Simulation summary

[MACE-MPA-0 (machine-learned potential)] Ca4Ir3RhAg2 (Cm, no. 8): bulk modulus B = 82 GPa
[DFT (PBEsol)] In4Br3Cl (Cm, no. 8): bulk modulus B = 21 GPa
[SevenNet-l3i5 (machine-learned potential)] Cd4Se2STe (Cmmm, no. 65): bulk modulus B = 59 GPa
[PET-OMat-S (machine-learned potential)] Ba2PdCuAl6 (R-3m): bulk modulus B = 61 GPa
[hybrid DFT (HSE06)] WRu3Si4 (R3, no. 146): bulk modulus B = 239 GPa
[PET-OMat-S (machine-learned potential)] In2Al3P4Sb (R3m): bulk modulus B = 63 GPa
[PET-OMat-S+D3(BJ) (machine-learned potential)] Hg7Se5Te2 (R3m, no. 160): bulk modulus B = 44 GPa
[MACE-MPA-0 (machine-learned potential)] TlAsTe2 (R3m): bulk modulus B = 28 GPa